compound	symmetry	system	theory	remark	conduction band minimum below the vacuum level [eV]
Cs2UO4	I4/mmm	(100) surface, 10.9 Å film	r2SCAN	-	2.29
CdCl2-type MgCl2	-	free-standing 2D crystal, 2L	rev-vdW-DF2	-	2.60
rhombohedral lead cadmium telluride (Pb3CdTe4)	R-3m	(11-20) surface plane, 4.5 Å thick layer	r2SCAN	-	3.67
(100)-oriented monoclinic ordered Ga0.6Al0.4Sb surface	C2	9.7 Å thick layer	SOGGA	-	4.12
TiSn2Pt2Se10	-	sheet	HSE06	-	5.24
cubic cesium rubidium scandium fluoride (Cs2RbScF6)	Fm-3m	(110) surface plane, 6.6 Å thick layer	LDA	-	1.06
Cs2SnCl2At2	I4/mmm	(100) surface, 8.3 Å film	PBEsol	-	2.92
tetragonal cesium lithium magnesium sulfide (CsLiMgS2)	I-4m2	(100) surface plane, 6.2 Å thick layer	SCAN+rVV10	-	2.53
tetragonal magnesium zinc telluride (MgZn2Te3)	I-4m2	(100) surface plane, 6.5 Å thick layer	LDA	-	3.76
barium magnesium sulfide (BaMgS2)	-	film with its surfaces parallel to the (001) planes, ≈9-Å-thick layer with the outermost Ba substituted by Sr, indices in the ordered crystal's lattice basis	r2SCAN	-	1.87
rhombohedral sodium zirconium chloride (Na2ZrCl6)	R-3	free-standing 2D crystal, 4L	MS-PBEl	-	4.06
tetragonal lead tin sulfide (Pb4SnS5)	I4/m	(100) surface plane, 4.6 Å thick layer	r²SCAN+rVV10	-	4.09
(010)-oriented monoclinic Cu2HgGeSSe3 surface	Cm	8.0 Å thick layer	HSE06	-	4.33
In2Te5	C2/m	sheet, 4 layers	HISS	-	3.97
CaCuSb	P63/mmc	(11-20) surface, 4.4 Å film	r2SCAN	-	2.95
(010)-oriented monoclinic K2CdSbH surface	P21/m	9.6 Å thick layer	HSE06	-	1.76
Pb2CdSnTe4	R3m	(11-20) surface, 8.9 Å film	HSE06	-	3.79
NaReO4	I41/a	(001) surface, 8.7 Å film	PBEsol	-	4.54
tetragonal potassium calcium arsenide (KCaAs)	P4/nmm	(100) surface plane, 10.1 Å thick layer	TASK	-	0.39
(11-20)-oriented trigonal RbGeO6I surface	P312	5.1 Å thick layer	PBEsol	-	4.76
LaAgAsF	-	(100) film, about 8 Å thick (on the ordered crystal's own axes)	HISS	-	3.53
rubidium silver chloride (RbAg2Cl3)	-	film with its surfaces parallel to the (010) planes, ≈8-Å-thick layer with the outermost Ag substituted by Cu, indices in the ordered crystal's lattice basis	PBEsol	-	3.51
(11-20)-oriented hexagonal MgPbSSe surface	P-6m2	6.0 Å thick layer	r2SCAN	-	4.21
Cd2SeTe	P4/nmm	(100) surface, 8.3 Å film	sX-LDA	doubtful: this k-mesh is coarse for a metal	4.04